Simulation summary

rhombohedral MnGaCr$_{2}$Te$_{6}$ (R3) / r2SCAN+rVV10 / log moment slope with log volume 0.67 / hydrostatic bulk modulus 58.8 GPa
sodium uranium sulfide Na₇US₆ (R3, #146) / HSE06 / theoretical band gap 2.71 eV
rhombohedral ScInO$_{3}$ (R-3) / r2SCAN shifted to the HSE06 gap / onset of direct absorption at 1 per μm 5.08 eV / theoretical onset above band gap 0.21 eV / onset of direct absorption at 10 per μm 5.52 eV / direct absorption at 589 nm 0.00 per μm / efficiency of an ideal solar cell 0.5 μm thick by direct absorption 0.0 %
rhombohedral Mg$_{3}$Rh$_{3}$In (R-3m) / r²SCAN / states at the Fermi level 0.29 per eV per atom